Calculated properties

r2SCAN gives an In atom (bonded to 6 O; 3.84 Å from the defect) at an O vacancy holding two H (charge +2; as one H on metal and a hydroxyl; the missing O was bonded to 4 In; nearest metals In at 2.1 Å, In at 2.2 Å, In at 2.5 Å, In at 2.6 Å and Ga at 3.6 Å) in amorphous In-Ga mixed oxide with a molar In-to-Ga ratio of 2:1 (remark: such values missed their lab check, which had only other elements; a learned potential made the glass) a ¹¹⁵In NMR quadrupolar coupling parameter C_Q of -109 MHz and an EFG asymmetry parameter η of 0.45.
HSE06 on r2SCAN geometries gives an In atom (bonded to 6 O; 3.57 Å from the defect) at an O vacancy (charge +2; the missing O was bonded to 2 Ga and 2 Zn; nearest metals Ga at 2.1 Å, Zn at 2.2 Å, Zn at 2.3 Å, Ga at 2.4 Å and In at 3.4 Å) in a-InGaZnO4 cooled at a rate of 3 × 10¹² K/s (remark: such values missed their lab check, which had only other elements; a learned potential made the glass; the sign means little, as η is near 1) a ¹¹⁵In NMR quadrupolar coupling parameter C_Q of 273 MHz.
LAK on r2SCAN geometries gives an In atom (bonded to 4 O and 1 H; to 4 O without the defect; 2.13 Å from the defect) at interstitial H (charge -1; as H on metal; nearest metals Ga at 1.7 Å, In at 2.1 Å, In at 2.1 Å, In at 2.9 Å and Ga at 3.2 Å) in non-crystalline In–Ga–Zn oxide with [In]:[Ga]:[Zn] = 3:2:1 (remark: such values missed their lab check, which had only other elements; a learned potential made the glass; usually not the lowest form at this charge) a ¹¹⁵In NMR quadrupolar coupling parameter C_Q of 269 MHz.
r2SCAN gives an In atom (bonded to 5 O and 1 H; to 5 O without the defect; 2.18 Å from the defect) at an O vacancy with one H 2.8 Å away (charge -1; as H on metal; the missing O was bonded to 3 In; the metals nearest to the vacant site are In at 1.5 Å, In at 1.9 Å, In at 2.3 Å, In at 2.8 Å and In at 3.4 Å) in amorphous In-Zn oxide (In:Zn = 5:1) (remark: such values missed their lab check, which had only other elements; a learned potential made the glass; metals trap two of the electrons, and in HSE06 such forms are almost never as stable as charge +1) a ¹¹⁵In NMR quadrupolar coupling parameter C_Q of 193 MHz and an EFG asymmetry parameter η of 0.70.